Crystal  Case  Functional  Remark  Isotropic ¹⁴N hfcc [MHz]  ¹⁴N dipolar HFCC A_dip (A∥ = A_iso + 2A_dip) [MHz]  Integrated spin magnetization in the atom's Voronoi volume [electrons]
2H-aluminium nitride  zirconium–vacancy complex (Zr_Al–Vac_Al), charge +1, spin 3/2, about Cs symmetry, nucleus: N with 2 Al at 1.84 to 1.85 Å and 1 Zr at 1.96 Å, 3.27 Å from the atom with the most spin  PBEsol on HSE06 geometries  the ground state is unsure  5.35  3.45  0.240